RPBE//rev-vdW-DF2 predicts that SiHI3* → SiHI2* + I* on Mo(321) (remark: it probably has a faster way to split; no saddle, as the path falls straight to the products; a reactant or product has no intact minimum; further bonds break past the saddle) has an energy of the proposed path's top relative to the gas-phase reactant of -3.32 eV. r2SCAN+rVV10//rev-vdW-DF2 gives SiH2(CH3)2* → SiH(CH3)2* + H* on Ru(0001) (remark: the same calculation in rev-vdW-DF2 missed its lab check; it probably has a faster way to split; no saddle was found on the path; a reactant or product has no intact minimum) an energy of the proposed path's top relative to the gas-phase reactant of -2.97 eV. optB88-vdW//rev-vdW-DF2 gives N2H4* dissociation to 2 NH2* on Ir(111) pre-covered with 13.6 F atoms/nm² (1.03 nm² cell) (remark: the same calculation in rev-vdW-DF2 missed its lab check on clean surfaces' barriers; any barrier to entering the layer is left out; no saddle, and the path may rise further) an energy of the proposed path's top relative to the gas-phase reactant of -3.72 eV. rev-vdW-DF2 predicts that Cl2* → 2 Cl* on the Si-terminated (111) surface of CoSi2 (remark: this method missed its lab check; no saddle, as the path falls straight to the products; a reactant or product has no intact minimum) has an energy of the proposed path's top relative to the gas-phase reactant of -0.44 eV.